- MgSeO₃·2H₂O (space group P2₁/c, no. 14): r2SCAN mean Bader charge on magnesium atoms 1.77 e, mean Bader charge on hydrogen atoms 0.63 e, mean Bader charge on selenium atoms 2.07 e, mean Bader charge on oxygen atoms -1.28 e
- SnZnAs₂ (space group P4̄m2, no. 115): r²SCAN+rVV10 mean Bader charge on zinc atoms 0.57 e, mean Bader charge on tin atoms 0.83 e, mean Bader charge on arsenic atoms -0.70 e
- GaCr₂C (space group P6₃/mmc, no. 194): r2SCAN imaginary part of the interband dielectric function at 3 eV 14, imaginary part of the interband dielectric function at 5 eV 14
- CaLaPtAu (space group F-43m): r2SCAN Re εr at 633 nm wavelength 0.53, ε2 at 633 nm 11
- AlBa₂SbTe₅ (space group Cmc2₁, no. 36): r²SCAN+rVV10 B/G 2.43, longitudinal wave speed cL 3.08 km/s, transverse sound velocity 1.59 km/s, Debye velocity 1.78 km/s, θD 161 K, κ_min 0.32 W/(m·K)
- Ga₂Y (space group P6/mmm, no. 191): r2SCAN g(EF) 0.36 per eV per atom
- NiMgCaF₆ (space group P3̄1c, no. 163): r²SCAN+U mean Bader charge on calcium atoms 1.72 e, mean Bader charge on magnesium atoms 1.79 e, mean Bader charge on nickel atoms 1.48 e, mean Bader charge on fluorine atoms -0.83 e
- C₂₂H₃₀FeO₄ (space group P1̄, no. 2): r²SCAN+rVV10 shifted to the HSE06 gap direct absorption edge (α = 1 μm⁻¹) 5.64 eV, theoretical absorption onset relative to the band gap 0.51 eV, direct absorption edge (α = 10 μm⁻¹) 6.51 eV, direct optical absorption coefficient α at λ = 589 nm 0.00 per μm, ideal PCE at 0.5 μm absorber thickness (direct transitions only) 0.0 %